{"compound": "BaAuInSn2", "space_group": "I4mm", "method": "r²SCAN", "absolute value of eQV_zz/h at the gold nucleus [MHz]": 82.1, "frequency of the uppermost Au NQR line [MHz]": 41.0}
{"compound": "SrAuF4", "space_group": "I4/mcm", "method": "r²SCAN", "absolute value of eQV_zz/h at the gold nucleus [MHz]": 31.8, "frequency of the uppermost Au NQR line [MHz]": 16.5}
{"compound": "Cr (110) in contact with MoN (10−11)", "method": "r²SCAN+rVV10", "remark": "this method failed its lab check", "Young contact angle θ_Y [deg]": 70}
{"compound": "Mn2VGa", "space_group": "P4/mmm", "method": "r²SCAN with spin–orbit coupling", "Mn orbital moment for magnetization along the c axis [μ_B]": 0.010, "Ga orbital moment for magnetization along the c axis [μ_B]": -0.004, "m_L(Mn) with spins along the a direction [μ_B]": 0.010, "m_L(Ga) with spins along the a direction [μ_B]": -0.001}
{"compound": "Mn2VAl", "space_group": "P4/mmm", "method": "r²SCAN with spin–orbit coupling", "magnetocrystalline anisotropy energy per unit volume [MJ/m³]": -0.031, "E_MCA [meV per magnetic atom]": -0.0036}
{"compound": "AgCuF4", "space_group": "P21/c", "method": "r²SCAN", "square root of the per-axis mean-square displacement (MSD) of Ag at 0 K [Å]": 0.041, "square root of the per-axis mean-square displacement (MSD) of Cu at 0 K [Å]": 0.043, "square root of the per-axis mean-square displacement (MSD) of F at 0 K [Å]": 0.068}
{"compound": "BaHgI4", "space_group": "I41/amd", "method": "r²SCAN+rVV10", "absolute value of eQV_zz/h at the mercury nucleus [MHz]": 86.7, "frequency of the uppermost Hg NQR line [MHz]": 43.4}
{"compound": "Mo2C (010) on an InP (110) substrate", "method": "r²SCAN+rVV10", "shortest interatomic distance across the interface [Å]": 1.84, "interface dipole [eV]": -0.18}
{"compound": "ordered GeSe0.75S0.25", "space_group": "Pmn21", "system": "missing S atom", "method": "HSE", "remark": "further charges may be stable; By its imaginary polar vibration the perfect crystal would distort at 0 K, and these numbers are for the undistorted form", "trap level E_t − E_v (+1/0) [eV]": 0.03, "donor ionization energy (+1/0) [eV]": 1.14}
{"compound": "Hf4Co7Si6", "space_group": "Im-3m", "method": "r²SCAN", "T_C [K]": 32, "magnetic ordering temperature in the mean-field approximation [K]": 35, "Curie–Weiss θ [K]": 35, "magnon bandwidth [meV]": 25}
{"compound": "Zr6IrZn", "space_group": "R-3", "method": "r²SCAN", "Ir-site V_zz [×10²¹ V/m²]": 5.07, "EFG asymmetry (Ir)": 0.00}
{"compound": "Pd7Pt4Cu", "space_group": "P-3m1", "method": "r²SCAN with spin–orbit coupling", "magnetocrystalline anisotropy energy per unit volume [MJ/m³]": 0.065, "E_MCA [meV per magnetic atom]": 0.0080}
{"compound": "ScFe3Co8Ga4", "space_group": "R-3m", "method": "r²SCAN with spin–orbit coupling", "m_L(Sc) with spins along the a direction [μ_B]": -0.005}
{"compound": "Ca2La3N4", "space_group": "C2/m", "method": "r²SCAN", "NN La–N separation [Å]": 2.44, "NN Ca–N separation [Å]": 2.47}
{"compound": "PtAsBr", "space_group": "P42/mmc", "method": "r²SCAN+rVV10", "visible light transmittance of a 10 nm film [%]": 39}
{"compound": "Cu2MgO4", "space_group": "I41/a", "system": "Cu-on-Mg antisite defect, in equilibrium with the phases into which the crystal would decompose", "method": "r²SCAN with HSE06 band edges", "formation energy at the VBM for charge state 0 [eV]": 0.67}
{"compound": "Ba5In4Te4S7", "space_group": "Imm2", "system": "electron carriers", "method": "HSE06 with spin–orbit coupling", "maximum S²σ/τ at 300 K for abs(S) ≥ 100 μV/K [×10¹⁰ W/(m K² s)]": 2.2, "maximum S²σ/τ at 600 K for abs(S) ≥ 100 μV/K [×10¹⁰ W/(m K² s)]": 8.8, "maximum S²σ/τ at 900 K for abs(S) ≥ 100 μV/K [×10¹⁰ W/(m K² s)]": 22}
{"compound": "LaNbO4", "space_group": "I41/a", "system": "Nb on La's site", "method": "r²SCAN with HSE06 band edges", "FWHM at 300 K of the luminescence from hole capture by a centre of charge +1 [eV]": 0.58}
{"compound": "SrWON2", "space_group": "P1", "system": "Sr-on-W antisite defect, site 1a at 0.64 0.62 0.11, in equilibrium with the phases into which the crystal would decompose", "method": "r²SCAN with HSE06 band edges", "formation energy at the VBM for charge state -4 [eV]": 10.31}
{"compound": "Hf5IrZn4", "space_group": "P4/mmm", "system": "Ir-193 Mossbauer data", "method": "r²SCAN", "quadrupole splitting ΔE_Q of Ir [mm/s]": -2.92, "Ir-site V_zz [×10²¹ V/m²]": -19.0, "EFG asymmetry (Ir)": 0.00}
{"compound": "Ti4Nb2In", "space_group": "C2/m", "method": "r²SCAN with spin–orbit coupling", "magnetocrystalline anisotropy energy per unit volume [MJ/m³]": 0.0026, "E_MCA [meV per magnetic atom]": 0.0005}
{"compound": "bixbyite-type samarium(III) oxide", "system": "at 600 K", "method": "r²SCAN", "wavenumber below which modes carry 50% of the heat in a polycrystal with 100 nm grains [cm-1]": 56, "wavenumber below which modes carry 90% of the heat in a polycrystal with 100 nm grains [cm-1]": 135}
{"compound": "Ir0.75Ge0.25O2", "space_group": "P42/mnm", "system": "random-alloy phase", "method": "r²SCAN", "average sphere-integrated spin moment magnitude per Ir atom [μ_B]": 0.10}
{"compound": "YZrSb", "space_group": "I4/mmm", "method": "r²SCAN", "Curie–Weiss θ [K]": 36}
{"compound": "Sr6Te5Se", "space_group": "C2/m", "method": "r²SCAN+rVV10 and r²SCAN", "polaron mass for holes [m₀]": 0.94}
{"compound": "P3121 Te(10-10) on F-43m BN(100)", "method": "r²SCAN+rVV10", "shortest interatomic distance across the interface [Å]": 2.29}
{"compound": "Y2Au2Al", "space_group": "P4/mbm", "method": "r²SCAN", "Au-site V_zz [×10²¹ V/m²]": 19.4, "EFG asymmetry (Au)": 0.09, "absolute value of eQV_zz/h at the gold nucleus [MHz]": 256, "frequency of the uppermost Au NQR line [MHz]": 128}
{"compound": "MgCuAu2", "space_group": "P4/mmm", "method": "r²SCAN", "Au-site V_zz [×10²¹ V/m²]": -5.68}
{"compound": "Sc5HfAl3", "space_group": "P63/mcm", "method": "r²SCAN", "Hf-site V_zz [×10²¹ V/m²]": -11.8, "EFG asymmetry (Hf)": 0.00, "absolute value of eQV_zz/h at the hafnium nucleus [MHz]": 959, "frequency of the uppermost Hf NQR line [MHz]": 206, "Al-site V_zz [×10²¹ V/m²]": 0.80, "EFG asymmetry (Al)": 0.02}
{"compound": "Pd8AuIn2", "space_group": "C2/m", "system": "Au-197 Mossbauer data", "method": "r²SCAN", "quadrupole splitting ΔE_Q of Au [mm/s]": 0.26, "Au-site V_zz [×10²¹ V/m²]": 2.18, "EFG asymmetry (Au)": 0.88}
{"compound": "Ca4AgZn", "space_group": "P4/mmm", "method": "r²SCAN", "ω_p [eV]": 3.91, "rms electron group velocity at E_F [×10⁵ m/s]": 5.74, "resistivity–mean free path product (ρλ) [×10⁻¹⁶ Ω m²]": 20.2, "minimum plasma energy ħω_p [eV]": 3.87, "ħω_p (max) [eV]": 3.99, "resistivity–mean free path product along the best axis [×10⁻¹⁶ Ω m²]": 19.4}
{"compound": "Cu2P7", "space_group": "C2/m", "system": "electrons", "method": "r²SCAN with spin–orbit coupling", "remark": "The undoped crystal's own electrons and holes change the coefficient by 10 μV/K or more up to 10¹⁹ per cm³ at 900 K, and the second set's often at heavier doping and lower temperature too. Those values hang on the gap, and on giving electrons and holes the same relaxation time. r2SCAN usually makes a gap too narrow", "maximum S²σ/τ at 300 K for abs(S) ≥ 100 μV/K [×10¹⁰ W/(m K² s)]": 8.9}